Compound, Case, Method, Remark, Reactive adsorption energy from the gas (negative if exothermic) [eV]
B2H6 on hydroxylated wz-ZnO(0001) with 5.6 nm⁻² bridging OH, "coverage 0.92 per nm², reacted: 1 of its B on 1 O, 1 of its H on 1 Zn, rearranged, and in the adsorbate 1 B-H bond opened, and in the surface 4 Zn-O bonds opened", RPBE-D3//r2SCAN+rVV10, not checked against measurements; the slab has an unscreened polarization field; other products may be lower, -1.63